Q: What does r²SCAN give for an O atom (bonded to 2 In and 1 Zn; 3.07 Å from the defect) at an O vacancy (charge 0; the missing O was bonded to 3 In and 1 Ga; nearest metals In at 1.7 Å, Ga at 1.8 Å, In at 2.4 Å, In at 2.6 Å and Zn at 3.3 Å) in low-density amorphous structure of InGaZnO4 at 5.53 grams per cubic centimetre (remark: not checked against measurements; a learned potential made the glass; with the core hole its sign may differ)?
A: The initial-state O 1s binding-energy shift (relative to its element's mean in the defect-free film) is -0.37 eV and the initial-state O 1s binding-energy shift (relative to the same atom without the defect) is -0.10 eV.